Calculated properties

compound & symmetry & case & theory & remark & DOS within ~0.2 eV of E$_{F}$ [states/eV per atom] \\
\hline
(100) TiAl$_{3}$N$_{4}$ surface & I4/mmm, tetragonal & 10.3 Å film & optB88-vdW & - & 0.345 \\
PtGaSi & - & (101)-oriented film, about 10 Å thick (on the ordered crystal's own axes), with Sn for the outermost Ga & MS-PBEl & doubtful & 0.262 \\